Simulation summary

## Si + La system (two neutral atoms in free space), lowest state found, referenced to the free atoms
scalar-relativistic r²SCAN results
remark: not checked against measurements
V(r = 0.25 Å): 8256.6 eV
V(r = 0.3 Å): 5484.5 eV
V(r = 0.35 Å): 3724.0 eV
V(r = 0.4 Å): 2596.6 eV
V(r = 0.45 Å): 1875.5 eV
V(r = 0.5 Å): 1398.9 eV

## S + Cl system (two neutral atoms in free space), lowest state found, referenced to the free atoms
scalar-relativistic r²SCAN results
remark: not checked against measurements
V(r = 1.6 Å): -0.233 eV
V(r = 1.8 Å): -2.679 eV

## Rb + Ru system (two neutral atoms in free space), lowest state found, referenced to the free atoms
scalar-relativistic ωB97M-V results
remark: not checked against measurements
V(r = 1.3 Å): 48.90 eV
V(r = 1.4 Å): 31.40 eV
V(r = 1.5 Å): 19.65 eV
V(r = 1.6 Å): 12.01 eV
V(r = 1.8 Å): 4.003 eV
V(r = 2 Å): 1.022 eV

## neutral Ga atom interacting with a second neutral Ga atom in vacuum, lowest state found, referenced to the free atoms
scalar-relativistic r²SCAN results
remark: not checked against measurements
V(r = 0.6 Å): 834.9 eV
V(r = 0.7 Å): 483.3 eV
V(r = 0.8 Å): 290.6 eV
V(r = 0.9 Å): 171.3 eV
V(r = 1 Å): 101.9 eV
V(r = 1.1 Å): 62.26 eV

## Cs + Ta system (two neutral atoms in free space), lowest state found, referenced to the free atoms
scalar-relativistic MP2 results
remark: not checked against measurements
V(r = 0.4 Å): 8535.9 eV
V(r = 0.8 Å): 792.2 eV
V(r = 0.9 Å): 494.0 eV
V(r = 1 Å): 318.4 eV
V(r = 1.1 Å): 208.7 eV

## Sb + Xe system (two neutral atoms in free space), lowest state found, referenced to the free atoms
scalar-relativistic Hartree-Fock results
remark: not checked against measurements
V(r = 0.8 Å): 806.7 eV
V(r = 0.9 Å): 517.6 eV
V(r = 1 Å): 335.2 eV
V(r = 1.1 Å): 222.2 eV
V(r = 1.2 Å): 151.7 eV
V(r = 1.3 Å): 106.2 eV

## S + Sb system (two neutral atoms in free space), lowest state found, referenced to the free atoms
scalar-relativistic Hartree-Fock results
remark: not checked against measurements
V(r = 0.25 Å): 8613.1 eV
V(r = 0.3 Å): 5759.4 eV
V(r = 0.35 Å): 3954.9 eV
V(r = 0.4 Å): 2777.7 eV
V(r = 0.45 Å): 2014.1 eV
V(r = 0.5 Å): 1503.7 eV

## As + Tc system (two neutral atoms in free space), lowest state found, referenced to the free atoms
scalar-relativistic CCSD(T) results
remark: not checked against measurements
V(r = 1.8 Å): 0.769 eV
V(r = 2 Å): -1.692 eV
V(r = 2.2 Å): -2.137 eV

## Kr + Xe system (two neutral atoms in free space), lowest state found, referenced to the free atoms
scalar-relativistic LDA results
remark: the same calculation in r2SCAN missed its lab check on noble gases' repulsion below 80 eV
V(r = 1.3 Å): 88.87 eV
V(r = 1.4 Å): 63.72 eV
V(r = 1.5 Å): 46.41 eV
V(r = 1.6 Å): 34.46 eV
V(r = 1.8 Å): 19.55 eV
V(r = 2 Å): 10.99 eV

## Cr + Ta system (two neutral atoms in free space), lowest state found, referenced to the free atoms
scalar-relativistic LDA results
remark: not checked against measurements; lacks spin-orbit coupling, which matters here
V(r = 1.6 Å): -1.781 eV
V(r = 1.8 Å): -4.188 eV
V(r = 2 Å): -4.066 eV

## Cl + W system (two neutral atoms in free space), lowest state found, referenced to the free atoms
scalar-relativistic ωB97M-V results
remark: not checked against measurements
V(r = 0.7 Å): 555.4 eV
V(r = 0.8 Å): 339.4 eV
V(r = 0.9 Å): 209.6 eV

## Ag + Te system (two neutral atoms in free space), lowest state found, referenced to the free atoms
scalar-relativistic r²SCAN results
remark: not checked against measurements
V(r = 0.8 Å): 682.7 eV
V(r = 0.9 Å): 433.4 eV
V(r = 1 Å): 278.1 eV
V(r = 1.1 Å): 177.3 eV
V(r = 1.2 Å): 112.9 eV
V(r = 1.3 Å): 72.17 eV